- Cu2MgGeS2Se2 in C2: LDA (remark: doubtful: it includes the strain energy of another functional's geometry) formation energy -0.6 eV/atom
- Co4Ga in I4/m, -3.6% biaxial strain in the (001) plane, other dimensions held: r2SCAN computed band gap 0.0 eV
- orthorhombic Au₂InSn in Pmmn, started as P21/m: r2SCAN formation energy -0.2 eV/atom
- hexagonal YbAu₂ in P6/mmm: PET-OMat-S (machine-learned potential) (remark: without LO-TO splitting) highest zone-center phonon 145 cm-1
- rhombohedral CdSnCl₆ in R3̄, on the lattice of CdRhCl6: r2SCAN mean distance to the nearest neighbour 2.449 Å, mean distance from the Sn site to its 6 nearest neighbours 2.428 Å
- Pt5Se6Te4 in P-3m1: rVV10 elastic constant C33 49.27 GPa, elastic constant C44 28.29 GPa, Poisson's ratio (Hill average) 0.272
- BaCa3O4 in Cmmm, at 4.5 GPa: LDA computed band gap 2.3 eV
- monoclinic Ca₃MoO₆ in C2/m: RPA@r²SCAN formation energy -2.8 eV/atom
- orthorhombic TaTiIr₁₀ in Pmmm, +1% biaxial strain in the (001) plane: PET-OMat-S (machine-learned potential) volume 15 Å³/atom
- Ir3Fe3Cu2 in Cmmm, -3.6% biaxial strain in the (001) plane: PET-OMat-S (machine-learned potential) volume 12 Å³/atom
- CS2 in Cmce, at 0.5 GPa: rVV10 bulk modulus 12 GPa
- hexagonal neptunium triiodide in P6₃/m: PBEsol (remark: not the ground state; without LO-TO splitting) highest zone-center phonon 116 cm-1
- WNb2S4Se2 in P3m1, +3% biaxial strain in the (0001) plane: rev-vdW-DF2 density of states within about 0.2 eV of the Fermi level 0.710 states/eV per atom, energy relative to the unstrained cell 23.62 meV/atom, mean in-plane stress, positive in tension 6.016 GPa
- trigonal RuRh₄Ni₅ in P3m1, +2.25% biaxial strain in the (0001) plane: r2SCAN lattice constant a 2.694 Å, lattice constant c 20.27 Å, density 10.51 g/cm³, mean distance to the nearest neighbour 2.527 Å, shortest distance from Ru to its first shell of neighbours 2.511 Å, longest distance from Ru to its first shell of neighbours 2.694 Å
- scheelite-type barium tungstate, -1% biaxial strain in the (100) plane: r2SCAN energy relative to the unstrained cell 1.016 meV/atom, mean in-plane stress, positive in tension -0.764 GPa
- tetragonal PbGeAs₂ in I4̄2d, at 4 GPa: r2SCAN lattice constant a 6.979 Å, lattice constant c 7.957 Å, density 7.365 g/cm³, mean distance to the nearest neighbour 2.538 Å, shortest distance from Ge to its first shell of neighbours 2.396 Å, longest distance from Ge to its first shell of neighbours 2.396 Å
- monoclinic HfSSe in C2/m, at 6 GPa: vdW-DF2 computed smallest direct gap 0.377 eV
- monoclinic Pb₂ZnHgTe₄ in P2/m, at 4.5 GPa: r2SCAN lattice constant a 7.421 Å, lattice constant b 4.270 Å, lattice constant c 7.462 Å, density 8.866 g/cm³, mean distance to the nearest neighbour 2.954 Å, shortest distance from Hg to its first shell of neighbours 2.969 Å
- monoclinic In₃TiSn₂O₆ in C2/m, C2/m order with 56% unlike pairs: PBEsol density of states within about 0.4 eV of the Fermi level 0.198 states/eV per atom, energy relative to the C2/m order with 67% unlike pairs -23.82 meV/atom
- orthorhombic SnClI in Pnma, -1% uniaxial strain along [010]: HSE06@PBE computed band gap 3.1 eV
- MoWO6 in P4mm, -2.4% uniaxial strain along [110]: r2SCAN (remark: doubtful) electron effective mass 0.28 m_e
- orthorhombic In₂Al₂PAs₃ in Cmm2, +3% biaxial strain in the (001) plane, other dimensions held: PBEsol energy relative to the unstrained cell 19.01 meV/atom, mean in-plane stress, positive in tension 3.951 GPa
- orthorhombic tribromofluoromethane in Pnma, at 1.5 GPa: rVV10 computed smallest direct gap 2.885 eV
- tetragonal tungsten trioxide in P4/ncc, -0.75% uniaxial strain along [001]: PBEsol (remark: doubtful: the reference from which the result counts may be unsound) energy relative to the unstrained cell -0.734 meV/atom
- Ir5Ni3 in I-4m2, -0.8% biaxial strain in the (001) plane: r2SCAN volume 13 Å³/atom
- tetragonal Ir₃Al in I4/mcm, at 15 GPa: MS-PBEl reflectance at 589 nm 56.75 %, refractive index at 589 nm 3.930, extinction coefficient at 589 nm 3.470, refractive index at 193 nm 1.621, extinction coefficient at 193 nm 2.008
- rhombohedral KZrS₂ in R3̄m: r2SCAN bulk modulus 61 GPa
- monoclinic LaV₂O₆ in C2/m: PBEsol+U largest spin moment on one atom 0.616 μB
- rhombohedral Ta₅CN₄ in R3̄m, at 3 GPa: r2SCAN lattice constant a 3.119 Å, lattice constant c 37.99 Å, density 15.14 g/cm³, mean distance to the nearest neighbour 2.181 Å, shortest distance from Ta to its first shell of neighbours 2.159 Å, longest distance from Ta to its first shell of neighbours 2.275 Å
- trigonal Zn₂Pb₃SnS₆ in P3m1, on the lattice of Cd2Pb3SnS6: MS1 computed band gap 0.5 eV
- LiGaSnSe4 in I-4: r2SCAN electron effective mass 0.27 m_e
- triclinic AlPS₂Se₂ in P1: MACE-MPA-0 (machine-learned potential) shear modulus (Hill average) 12.36 GPa, Young's modulus (Hill average) 30.62 GPa, Poisson's ratio (Hill average) 0.239, longitudinal speed of sound in a polycrystal 3.450 km/s, transverse speed of sound in a polycrystal 2.020 km/s, elastic Debye temperature 226.3 K